Calculated properties

When Na3Cu3P2Se7S (P1) is calculated with PBEsol+D3 (remark: doubtful: it includes the strain energy of another functional's geometry), the energy of mixing from Na3Cu3P2S8 and Na3Cu3P2Se8 in the P1 structure is -5.165 meV/atom. When Cu3Na3P2Se2S6 (P1) is calculated with HSE (remark: doubtful: it includes the strain energy of another functional's geometry), the energy of mixing from Na3Cu3P2S8 and Na3Cu3P2Se8 in the P1 structure is 2.844 meV/atom.